Simulation summary

* trigonal GeBiGa$_3$Te$_7$ (P3m1), -0.75% biaxial strain in the (0001) plane: r2SCAN+rVV10 cell volume per atom 28.4 Å3/atom